First-principles data

compound, case, theory, remark, ionisation potential averaged over the two faces [eV], E_vac − E_CBM averaged over both faces [eV], theoretical bandgap (counting any surface states) [eV]
nonpolar o-phase (Pbcn) ZrO2 (001) film with 6 layers of metal ions and vacuum on both sides, "indexed on a 5.0 × 5.6 × 5.2 Å cell, bare", one-shot HSE06 on r2SCAN+rVV10 orbitals and geometries, "not checked against measurements; the Pbcn crystal isn't quite a minimum; the film left that phase as it relaxed, and what it became depends on the search; the k-mesh can miss a band edge", 8.41, 3.29, 5.12
free-standing (001) slab of antipolar orthorhombic (Pbca) HfO2 with 6 cation layers, "indexed on a 10.0 × 5.2 × 5.0 Å cell, with 2 × (O replaced by NH) on each face per 52 Å² cell", r2SCAN+rVV10, not checked against measurements; sensitive to the arrangement of H; the k-mesh can miss a band edge, 6.04, 2.15, 3.89